Simulation summary

W-Ga compound WGa₂ [R-3m] by DFT-HSE06 → bulk elastic modulus 151 GPa
Ti3N [R-3c] by DFT-PBEsol → bulk elastic modulus 167 GPa
CuAg [I41/amd] by DFT-HSE06 → bulk elastic modulus 103 GPa
Zn3TeO2 [Cmc21] by PET-MAD-S 1.6 (machine-learned potential) → bulk elastic modulus 101 GPa
SrMgCuSi₂ (strontium magnesium copper silicide) [I-4m2] by PET-OMat-S (machine-learned potential) → bulk elastic modulus 64 GPa
Sr₂Ba₄Te₅S [Cm] by PET-OMat-S (machine-learned potential) → bulk elastic modulus 31 GPa
Hf₃AuAl₃Si₂ (hafnium gold aluminum silicide) [P-62m] by MACE-MPA-0 (machine-learned potential) → bulk elastic modulus 158 GPa
Ta-W-Nb compound TaWNb₄ [Cmmm] by DFT-PBEsol → bulk elastic modulus 205 GPa